Within HSE12s, a (001)-oriented surface of Ba2NbN3 (C2/c, monoclinic) (19.7 Å slab) is found to have a CBM depth below vacuum of 1.37 eV.